Calculated properties

The etch step (*O)3SiF + CH2F2(g) → (*O)2SiF2 + *OCH2F (CH2F2 breaking the Si-O back bond) on a-SiO₂ (4.1 OH/nm²) (Si center, neighbors before reaction F (1.58 Å), O (1.60 Å), O (1.61 Å) and O (1.63 Å), scission of the 1.63 Å bond, 1.45 nm² cell) was studied in r²SCAN+rVV10 (remark: one patch of a glass that a learned potential made; one site of one small amorphous model; the reference surface relaxed to a lower form; the surface is metastable, as it has a lower form), where its Si-F distance at the transition state (a bond that the reaction forms) equals 1.71 Å, its O-C distance at the transition state (a bond that the reaction forms) equals 2.30 Å, its F-C distance at the transition state (a bond that the reaction breaks) equals 2.40 Å, its Si-O distance at the transition state (a bond that the reaction breaks) equals 1.73 Å and its lower bound on the transition state's imaginary frequency equals 239 cm-1.
Within r²SCAN+rVV10//rev-vdW-DF2, the reaction CH2CO* → CH2C* + O* on Ru(10-11) (remark: the same calculation in rev-vdW-DF2 missed its lab check) is found to have an activation barrier from the adsorbed reactant of 0.84 eV and an energy of the transition state relative to the gas-phase reactant of -2.03 eV.
the Σ = 57 (774)/[11̄0] symmetrical tilt boundary in BCC niobium was studied in r2SCAN (remark: not checked against measurements; the work of separation may be too high), where its work of separation equals 3.73 J/m².
Within LDA, KTaO₃ perovskite (-1% biaxially strained (001) film, P4mm structure, pseudo-cubic axes a ≤ b, single-domain fixed-strain response at 0 K) (remark: the same calculation in r2SCAN+rVV10 missed its lab check; functionals disagree on how polar it is; seems to include a switch that may be irreversible; the cell is polar, so this may be a frozen ferroelectric's response; r2SCAN+rVV10 missed a lab check of how strain shifts anatase's soft mode; the soft mode is very sensitive to the pseudopotentials) is found to have a polarization induced by 1 MV/cm (normal to the film, in the softer sense) of 23.89 μC/cm² and an energy density stored at 1 MV/cm (normal to the film, in the softer sense) of 3.67 J/cm³.
Within r²SCAN with a full core hole, an O atom (neighbours Ga at 1.83 Å (which has 4 O), Zn at 1.92 Å (4 O), Zn at 1.95 Å (4 O)) in amorphous oxide with a metal composition of In:Ga:Zn = 1:1:2 (pristine structure from quench run 4, 1 eV line broadening, absolute energy scale set by the measured peak of ZnO) (remark: not checked against measurements; a learned potential made the glass) is found to have a peak cross-section of the O K-edge absorption (the only peak) of 1.03 Mb.
the gas-phase dissociative electron attachment e⁻ + GeH3(NHMe) → GeH3⁻ + NHMe was studied in B2GP-PLYP-D3(BJ)//ωB97X-D3(BJ) (remark: not checked against measurements), where its thermochemical threshold energy at 0 K equals 1.76 eV.
a lone manganese adatom on otherwise adsorbate-free β-Si₃N₄(0001) was studied in r²SCAN+rVV10 (remark: the surface is metastable, as it has a lower form), where its distance to the nearest N atom (at the easiest hop's saddle) equals 1.84 Å, its height above the clean surface's outermost atom (at the easiest hop's saddle) equals 1.11 Å, its Bader charge (at the easiest hop's saddle) equals 0.96 e and its magnitude of its Hirshfeld spin moment (at the easiest hop's saddle) equals 4.17 μB.
Within r2SCAN, an In atom (neighbours O at 2.05, 2.17, 2.19, 2.21 and 2.37 Å; H at 1.89 Å; nearest metal Ga at 3.11 Å; 1.89 Å from the defect) at an O vacancy holding two H (charge +2; as one H on metal and a hydroxyl; the missing O was bonded to 3 In and 1 Ga; nearest metals In at 2.1 Å, Ga at 2.1 Å, In at 2.4 Å, In at 2.6 Å and In at 3.3 Å) in amorphous InGaO_x (In/Ga = 2/1) (remark: such values missed their lab check, which had only other elements; a learned potential made the glass) is found to have a quadrupole coupling C_Q of ¹¹⁵In of -243 MHz and a field-gradient asymmetry η of 0.60.